## Ru(0001) (clean) vs. a-SiO<sub>2</sub> (4.1 OH nm⁻²), initial uptake of triethylaluminium after the inhibitor aniline (100 Pa; a layer with a one-molecule gap in each cell wherever it stays), precursor supplied at 10 Pa
transition-state theory on optB88-vdW//r²SCAN+rVV10 (no better than guessing on published processes) results
remark: r2SCAN+rVV10 missed its lab check on sticking probabilities; first steps on ideal surfaces, not a film's selectivity; one patch of a glass that a learned potential made; the slab has a lower form; this approach missed its lab check on selectivity; uptake on Ru(0001) may be too high
log10 of the uptake rate on Ru(0001) over that on SiO2 (150 °C): 0.0
log10 of the uptake rate on Ru(0001) over that on SiO2 (250 °C): 0.0
log10 of the uptake rate on Ru(0001) over that on SiO2 (350 °C): -0.5